First-principles data

- BaGa2As2 (space group P21/c): DFT-HSE06 computed least direct gap 1.85 eV